DFT results

Calculations on the B_N defect in wurtzite AlN (P6_3mc, #186) (charge state +4, B relaxed off-center, resembling an interstitial–vacancy pair) with HSE06 (partly with r2SCAN force constants) + T-matrix (remark: not checked against measurements; the defect's scattering is probably a little low; a weak resonance can come from the cell's size) yield a phonon frequency at the scattering resonance of 4.5 THz.

Calculations on interstitial N in diamond cubic Si (Fd-3m) (charge +1) with HSE06 (partly with r2SCAN force constants) + T-matrix (remark: not checked against measurements; from a small supercell, whose images affect the defect strongly) yield a phonon frequency at the scattering resonance of 2.4 THz.

Calculations on the Sb_C defect in 4H-CSi (4H, C(h) site, q = +1) with r2SCAN + T-matrix (remark: not checked against measurements; the defect's scattering is probably a little low; a weak resonance can come from the cell's size) yield a phonon frequency at the scattering resonance of 4.2 THz.

With HSE06 (partly with r2SCAN force constants) + T-matrix, we obtain for the O_P defect in zinc-blende BP (F-43m, #216) (q = -1, O displaced from the lattice site after relaxation) (remark: not checked against measurements; from a small supercell, whose images affect the defect strongly) a phonon frequency at the scattering resonance of 4.9 THz.